Crystal; Symmetry; Case; Method; Remark; Top optical phonon [cm⁻¹]
Cl2INa3; P-3m1; +0.8% (0001) biaxial strain; GGA-PBE; without LO-TO splitting; 205
TaSi3C4; P3m1; -; MACE-MPA-0 (machine-learned potential); without LO-TO splitting; 792
HfS3SeZr; P3m1; +3.6% (0001) biaxial strain, out-of-plane dimension fixed; PBE+D3(BJ); without LO-TO splitting; 305
cubic CV; -; -; GGA-PBE; without LO-TO splitting; 542
PdRuSi2; Pmn2_1; -; PET-OMat-S (machine-learned potential); without LO-TO splitting; 421
CoVAs2; Pmn21; -; MACE-MPA-0 (machine-learned potential); without LO-TO splitting; 281
PbSe6SnSrTi; F-43m; -; MACE-MPA-0 (machine-learned potential); without LO-TO splitting; 224
ZnZrBr6; R-3; -; PET-OMat-S (machine-learned potential); without LO-TO splitting; 199
MgCa2Zn2O5; R3m; -; MACE-MPA-0 (machine-learned potential); without LO-TO splitting; 571
Al4Se3S; P3m1; -; PBE+D3(BJ); without LO-TO splitting; 470
WC-type TaC; P-6m2; -; GGA-PBE; without LO-TO splitting; 502
CuAu-I ordered Ga0.5In0.5As; P-4m2; -0.5% (001) biaxial strain; PET-OMat-S (machine-learned potential); without LO-TO splitting; 231